Q: What does PBE0-D3(BJ) on r2SCAN+rVV10 geometries give for the reaction Si-O + HCl → Si-Cl + H-O of one molecule with one Si-O bond in densified form of amorphous SiO2 (site selected as typical, Si–O distance 1.62 Å, first shell of 4 O for the attacked Si and 2 Si for the leaving O, Si–O–Si = 139°) (remark: barely checked against measurements; the glass is a bond-switching model; probably about 0.2 eV too low, to judge by coupled cluster on molecules; the attacked bond doesn't fully break)?
A: The transition-state energy relative to the gas-phase molecule and pristine glass is 2.26 eV and the reaction barrier measured from the molecule's most stable state beside the bond is 1.51 eV.

Task: estimate the HSE06 ΔSCF on r2SCAN geometries result for a S_N-O_N pair in c-boron nitride (charge 0, atom: B with 2 N at 1.51 Å, 1 B at 1.68 Å and 1 S at 1.92 Å, 1.9 Å from the defect) (remark: such values missed their lab check, which had only other elements).
Answer: B 1s core-level shift (CLS) referenced to the ideal bulk crystal -1.82 eV

Q: What does r2SCAN give for Rh_Ga in GaP (gallium phosphide) (spin-polarized, total moment 0 μB at charge state +2 and 1 μB at charge state +1) (remark: one charge would lose its carrier to a band)?
A: The ΔQ in the one-dimensional configuration coordinate diagram (+2/+1) is 1.92 amu^½ Å and the maximum atomic displacement between charge states +2 and +1 is 0.12 Å.

Q: What does rev-vdW-DF2 give for an ordered monolayer of the alcohol C4H10O (R-OH → RO* + H*, R = butyl, H* on a surface anion) on uncoated beta-Ga2O3(010) (grafting density 1.46 molecules/nm², 1 per simulation cell) (remark: this kind of calculation missed its lab check; such changes were mostly too negative; includes a rearrangement of the surface)?
A: The vacuum level shift ΔE_vac on coating, excluding band bending is -0.17 eV.

Task: estimate the LDA on r2SCAN+rVV10 geometries result for a free-standing (001) film of 6 cation layers cut from polar orthorhombic (Pca21) Hf0.5Zr0.5O2 (polar axis c, Hf and Zr in alternate planes, 1×2 cell, with 2 × (OH⁻ added on the positive face and H⁺ added on the negative face), doped with 1 Ta for Hf and 1 N for O per 53 Å² cell, dopants in the outermost cation layer at the polarization's negative face) (remark: not checked against measurements; sensitive to the arrangement of H).
Answer: change in vacuum-level discontinuity on dopant incorporation (surface with positive polarization charge minus surface with negative polarization charge) -1.02 eV

Task: estimate the harmonic transition-state theory on rev-vdW-DF2 result for Al(C2H5)Cl* → Al(C2H5)* + Cl* on the Al-terminated Ni2Al3(10-11) surface (remark: this method missed its lab check on barriers).
Answer: log10(k_f/s⁻¹) at 200 °C 11.9, log10(k_f/s⁻¹) at 300 °C 11.9, log10(k_f/s⁻¹) at 400 °C 12.0 and log10 of the reverse rate coefficient in s⁻¹ per surface site at 300 °C, for unit coverages of the reacting species 8.0

Task: estimate the r2SCAN+rVV10 result for the ligand transfer O* + WOF4 → O-WOF3* + F*, which hands F to a top Mo atom (originally bonded to 6 O) on pristine α-MoO3(010) (1.29 nm² supercell) (remark: not checked against measurements; the slab may be too thin).
Answer: initial-state adsorption energy E_ads (negative values indicate binding) -0.68 eV, energy of the product relative to the separated reactants 0.12 eV and lowest reaction energy found among the sites, separated reactants to product -0.06 eV

Q: What does r2SCAN-D4/SMD//B3LYP-D4 give for the aqueous cleavage of the Ti-N bond of Ti(OH)3-NHTi(OH)3 (a cluster model of the oxidised surface of a nitride of Ti) by NH2OH (by its O) (3 additional explicit water molecules, 1 M etchant, pathway in which the metal first binds the incoming group) (remark: this method missed its lab check; rough, as its top isn't a saddle; the metal has fewer neighbors than in many solids, so may react far more easily than its film; the metal may hold too few waters; ωB97M-V's barriers on metals are below measured ones; forms with a further bridge, which can be much lower, were left out)?
A: The Gibbs free energy barrier at 25 °C (largest rise from the reactants or any preceding minimum) is 15.0 kJ/mol and the base-10 logarithm of the per-bond Eyring rate in s⁻¹ at 25 °C and an etchant concentration of 1 mol L⁻¹ is 10.2.

Q: What does PBEsol on rescaled r2SCAN geometries give for AlOs (Pm-3m) (remark: not checked against measurements)?
A: The area-normalized bulk ballistic conductance G_bal/A along [111] at 300 K is 1.39 ×10¹⁵ S/m².

Q: What does B3LYP-D4/C-PCM give for the aqueous oxidation of the Ge-Si bond of GeH2-Si on an edge of a ten-atom cage cut from silicon and capped with H, as on a (100) face, with Si elsewhere (a cluster model of SiGe) by peracetic acid (3 further explicit waters, etchant at 1 mol/L, multistep oxidation) (remark: this method missed its lab check; ωB97M-V's barriers for Ge and SiGe are far above those from measured etch rates)?
A: The free-energy increase ΔG at 25 °C between the two states identified by ωB97M-V as setting the barrier is 114.0 kJ/mol.

Task: estimate the HSE06-D3(BJ) on r2SCAN+rVV10 geometries result for a parallel bilayer of GaSe-type AlS on HfS2 midway between AbC AbbA and AbC BccB stacking (stacking listed bottom to top, anions in uppercase, layers strained to a common in-plane lattice constant) (remark: not checked against measurements).
Answer: electrostatic potential of the top vacuum region relative to the bottom one 26.7 mV

Task: estimate the RPBE ΔSCF on r2SCAN+rVV10 geometries result for a C atom (bonded to 3 H and N; one of 8 alike) of intact adsorbed Sn(NMe2)4 on clean TiN(100) (adsorption density 0.86 nm⁻²) (remark: its lab check passed, but had no case like this; at best metastable, as a reacted form is lower; the hole is probably overscreened in this small cell).
Answer: C 1s core-level binding energy (CLBE, Fermi-level reference, aligned to one measured peak) 286.63 eV

Task: estimate the result of a collision-limit estimate on ωB97M(2)//PBE0-D3(BJ) for the gas-phase reaction Ti(SiMe3)(OMe)3 → Ti(OMe)3 + SiMe3 (remark: not checked against measurements).
Answer: maximum possible log10 k∞ at 200 °C, k∞ in s⁻¹ -2.6, maximum possible log10 k∞ at 300 °C, k∞ in s⁻¹ 1.4 and maximum possible log10 k∞ at 400 °C, k∞ in s⁻¹ 4.1

Q: What does RPBE//rev-vdW-DF2 give for the elementary step Si3H8* → SiH3SiHSiH3* + H* on the EtCp-precovered (3.4 per nm²) Si-terminated CoSi2(111) surface (supercell area of 1.49 nm²) (remark: the layer has a lower arrangement that the search missed)?
A: The saddle-point energy with respect to the gaseous reactant is 3.46 eV.

Q: What does r2SCAN give for an O atom (bonded to 1 In, 1 Ga and 1 Zn; 2.73 Å from the defect) at an O vacancy holding one H (charge +1; as H on metal; the missing O was bonded to 2 Ga and 1 Zn; nearest metals Ga at 1.7 Å, Zn at 2.2 Å, Ga at 2.9 Å, Ga at 3.0 Å and Zn at 3.3 Å) in a-InGaZnO (In:Ga:Zn = 1:2:1) (remark: such values missed their lab check; a learned potential made the glass; includes a lasting rearrangement of the glass)?
A: The nuclear quadrupole coupling constant C_Q of ¹⁷O is 5.72 MHz and the quadrupole asymmetry parameter η is 0.26.

Q: What does HSE06 on r2SCAN geometries give for an O atom (bonded to 1 Ga and 2 Zn at 1.82 to 2.00 Å) in amorphous Ga-Zn oxide (Ga:Zn = 1:2) (defect-free, quenched sample 6) (remark: such values missed their lab check; a learned potential made the glass)?
A: The nuclear quadrupole coupling constant C_Q of ¹⁷O is 4.82 MHz.